the transition state for diffusion of S into the Si-terminated MnP-type RhSi(011) surface, axes b < a < c, 1.3 S atoms/nm², between its most stable site up to 2.15 Å deep and that 2.15 to 4.3 Å deep | rev-vdW-DF2 (remark: a whole plane shifted sideways, so it may depend on the slab's size; the saddle leads to a state with a displaced host atom) | height of S above the clean surface's top atoms -3.81 Å | distance from S to the nearest Si 2.16 Å | distance from S to the nearest Rh 2.25 Å | Bader charge of S -0.80 e
a-InGaZnO (In:Ga:Zn = 1:3:6), O atom (bonded to 1 Ga and 3 Zn; 2.83 Å from the defect) at an O vacancy (charge +2; the missing O was bonded to 1 Ga and 2 Zn; nearest metals Zn at 2.3 Å, Zn at 2.4 Å, Ga at 2.5 Å, Zn at 2.9 Å and Ga at 3.0 Å) | r²SCAN (remark: such values missed their lab check; a learned potential made the glass) | quadrupole coupling C_Q of ¹⁷O -2.58 MHz | field-gradient asymmetry η 0.86
Al(CH3)3 adsorbed on Al-terminated Al3Ti(110) precovered with 8.6 Br per nm², 1.4 nm² cell | r²SCAN+rVV10//rev-vdW-DF2 (remark: the same calculation in rev-vdW-DF2 missed its lab check on clean surfaces; the surface itself rearranges; the layer rearranges into a lower form than its reference; an adsorbed state may be short-lived; it may split as it lands; the layer has a lower arrangement that the search missed; may include a further rebuilding of the surface; it binds differently on the clean surface) | change in adsorption energy from the clean surface (positive if weaker) 0.61 eV
the reaction MoI4* → MoI3* + I* on Mo(110) precovered with 23.2 B per nm², 1.12 nm² cell | harmonic transition-state theory on r²SCAN+rVV10//rev-vdW-DF2 (remark: the same calculation in rev-vdW-DF2 missed its lab check on clean surfaces' barriers; the saddle is mainly another motion than the bond's breaking; may be too fast, as any rise to the separated fragments isn't counted) | log10 of the forward rate constant in s⁻¹ (200 °C) 11.3 | log10 of the forward rate constant in s⁻¹ (300 °C) 11.4 | log10 of the forward rate constant in s⁻¹ (400 °C) 11.5 | log10 of the reaction probability per collision from the gas (300 °C) 0.0
Pca2₁ ZrO2 with Mg on 6.25% and Mo on 6.25% of the cation sites, stress-free, one quasi-random Zr28Mg2Mo2O64 cell, uniform polarization reversal with the polar and spacer layers swapping roles | r²SCAN+rVV10 (remark: not checked against measurements) | energy of the reversed state relative to the start, with the dopants left in place 4.9 meV per formula unit | spontaneous polarization (half the charge switched along c) 52.2 μC/cm²
α-cristobalite SiO2(101) with 4.9 single silanols per nm², band of the Si-O stretch of O bonded to Mo and Si (mixed with the Mo-O stretch of O bonded to Mo and Si; one mode per cell) at the reacting site after the step O-MoCl3(OH)* + H2O → O-MoCl2(OH)2* + HCl (earlier: MoCl5 binds at O-H and loses Cl as HCl, then H2O replaces the grafted group's Cl with OH, releasing HCl), 1.6 nm² cell | PBEsol (remark: not checked against measurements; the product may have lower forms) | infrared intensity (per cell, field normal to the surface) 380 km/mol
Si at the coincidence interface of Cu(001) with TiN(001), one solute atom per 0.83 nm², matched at 13:9 surface cells, rotated by 33.7°, TiN strained by 1.5% and 1.5% | RPBE (remark: the same calculation in r2SCAN missed its lab check; an idealized interface, with no sites tried inside the TiN) | Rice-Wang change in the work of separation per solute atom (negative if embrittling) (solute on the TiN fracture surface) 1.22 eV
gas-phase abstraction Cu(hfac)(cod) + OH → Cu(cyclo[CH2CH2CHCHCH2CHCHCH])(hfac) + H2O, cod: 1,5-cyclooctadiene, hfac: hexafluoroacetylacetonate | r²SCAN-D4//ωB97X-D3(BJ) (remark: the same calculation in ωB97M-V missed its lab check on transition metals' reaction enthalpies) | reaction enthalpy at 298 K -140.7 kJ/mol
cubic tantalum carbide, Au_Ta defect | PBEsol (remark: not checked against measurements) | isotropic principal value of the elastic dipole (positive if it expands the crystal) 8.1 eV
cubic yttria, Ti_Y defect, charge +2, spin 1/2, on the Y site with 6 O at a mean 2.28 Å, about C1 symmetry, nucleus: O with 4 Y at 2.21 to 2.38 Å, 2.75 Å from the atom with the most spin | DD-PBE0 on HSE06 geometries (remark: the sign means little, as η is near 1) | quadrupole coupling eQVzz/h of ¹⁷O -1.13 MHz
a-InGaZnO (In:Ga:Zn = 3:2:1), O atom (bonded to 1 In, 1 Ga and 1 Zn; 3.15 Å from the defect) at interstitial H (charge -1; as a hydroxyl; nearest metals Ga at 2.3 Å, In at 2.3 Å, In at 2.6 Å, In at 2.9 Å and Ga at 2.9 Å) | r²SCAN (remark: such values missed their lab check; a learned potential made the glass; it may ionize in a larger cell; metals trap two of the electrons, and in HSE06 such forms are almost never as stable as charge +1) | quadrupole coupling C_Q of ¹⁷O 5.74 MHz | field-gradient asymmetry η 0.45
the gas-phase protolysis AlH(CH3O)(CH3) + CH3OH → AlH(CH3O)2 + CH4 | PBE0-D3(BJ)//ωB97X-D3(BJ) (remark: the same calculation in ωB97M-V missed its lab check on activation energies) | activation enthalpy at 298 K (from separated reactants, singlet path) -21.1 kJ/mol
monoclinic zirconium dioxide in P2_1/c, Ga_Zr-Ge_Zr pair, charge 0, spin 1/2, about C1 symmetry, nucleus: Zr with 7 O at 2.02 to 2.37 Å, 2.37 Å from the atom with the most spin | HSE06 (remark: a lower, rearranged state exists; the sign means little, as η is near 1) | quadrupole coupling eQVzz/h of ⁹¹Zr -49.7 MHz | field-gradient asymmetry η 0.93
a (110) superlattice of rock-salt MgO and ZnO, 2 and 1 cation planes in turn, stress-free, space group Immm, pseudocubic axes a ≤ b | LDA (remark: not checked against measurements) | lattice constant a 4.182 Å | lattice constant b 4.182 Å | lattice constant c 4.178 Å | volume per formula unit 18.26 Å³ | largest deviation of a cell angle from 90° 0.2 degrees
gallium(III) oxide (Ga2O3) in R-3c, corundum-type structure, in shear on (0001) along [2-1-10], other stresses relaxed | r²SCAN (remark: on a k-mesh that may miss the band edges) | computed band gap (at 0% shear strain) 3.46 eV | computed band gap (at 1.4% shear strain) 3.45 eV | computed band gap (at 3.5% shear strain) 3.43 eV | computed band gap (at 7% shear strain) 3.38 eV | computed band gap (at 10.5% shear strain) 3.31 eV | computed band gap (at 12.2% shear strain) 3.26 eV
vacancy-compensated Lu-doped ZrO2 (monoclinic, P21/c) with 6.25% Lu on cation sites and 1.56% vacancies on O sites, clamped to the polar phase's (001) plane at 0% biaxial strain, in its own lowest orientation, one quasi-random Zr30Lu2O63 cell | PBEsol (remark: not checked against measurements) | energy relative to the polar Pca21 film -41.2 meV per formula unit